Within r2SCAN, Y2PtAu (P21/m) is found to have a theoretical energy gap of 0.0 eV.

Within r2SCAN, Al4 Ge2 Ni1 Y2 (I4/mmm, no. 139) is found to have an Im ε_inter at ħω = 0.5 eV of 9.0, an Im ε_inter at ħω = 0.75 eV of 12, an Im ε_inter at ħω = 1 eV of 21, an Im ε_inter at ħω = 1.25 eV of 21, an Im ε_inter at ħω = 1.5 eV of 23 and an Im ε_inter at ħω = 2 eV of 17.

Within r2SCAN, Al1 Hf1 Rh1 Zn1 (F-43m, no. 216) is found to have a formation enthalpy of -0.7 eV/atom.

F5 Mn3 O1 (Cm, no. 8) was studied in r2SCAN+U, where its Mn–O nearest-neighbor distance equals 1.82 Å and its Mn–F nearest-neighbor distance equals 2.00 Å.

Within r2SCAN, H1 P1 Ti1 (P-6m2, no. 187) is found to have a theoretical energy gap of 0.0 eV.

Within r2SCAN+rVV10, Sb4 Sn3 Zn1 (R3m, no. 160) is found to have a volumetric mass density of 5.34 g/cm3.

Within r2SCAN+U, O9 Sc1 Sr3 V2 (P-3m1, no. 164) is found to have a total magnetic moment per atom of 0.1 μB/atom.

Ir1 Mn3 Sc2 (C2/m, no. 12) was studied in r2SCAN, where its total magnetic moment per atom equals 0.4 μB/atom.

Within r2SCAN, Au2 Bi1 Ca1 (Fm-3m, no. 225) is found to have a DOS at EF of 0.50 per eV per atom.

C14H16ClNO2 (P2_1, no. 4) was studied in r2SCAN+rVV10, where its valence-band separation Ev1 − Ev2 equals 0.00 eV.

C10H26IKN2O6 (P-1) was studied in r2SCAN+rVV10, where its EFG tensor eigenvalue Vzz for K equals 1.15 ×10²¹ V/m², its electric field gradient asymmetry η at the potassium nucleus equals 0.35, its magnitude of the K quadrupole coupling constant equals 1.68 MHz, its maximum potassium nuclear quadrupole resonance (NQR) frequency equals 0.858 MHz, its EFG tensor eigenvalue Vzz for N equals -0.22 ×10²¹ V/m² and its electric field gradient asymmetry η at the nitrogen nucleus equals 0.51.

Within r2SCAN, antiperovskite Fe3SnN (Pm-3m) is found to have a formation enthalpy of 0.1 eV/atom.

Al4 La3 Zn2 (C2/m, no. 12) was studied in r2SCAN, where its incompressibility equals 60 GPa.

C12H18AgN5O3S (Pmn2_1, no. 31) was studied in r2SCAN+rVV10, where its number of electrons in occupied 2p states per N atom equals 3.4, its band center ε_2p − E_VBM of occupied N states equals -4.81 eV, its number of electrons in occupied 1s states per H atom equals 0.6, its band center ε_1s − E_VBM of occupied H states equals -6.22 eV, its number of electrons in occupied 3p states per S atom equals 1.5 and its band center ε_3p − E_VBM of occupied S states equals -7.42 eV.

Within r2SCAN+rVV10, Co(CH4N2S)2(SCN)2 (P-1) is found to have a band gap pressure coefficient of -29.5 meV/GPa, a theoretical change in band gap per unit volumetric strain of 0.61 eV, a theoretical hydrostatic deformation potential of the lowest direct gap (dE/d ln V) of 0.54 eV, a normalized volume derivative of the magnetic moment, (V/M)(dM/dV) of 0.07 and a B of 20.8 GPa.

Within r2SCAN, Pb2O3 (dilead trioxide) (Pnma, no. 62) is found to have an elastic modulus c44 of 44.4 GPa, an elastic modulus c55 of 50.4 GPa and an elastic modulus c66 of 59.7 GPa.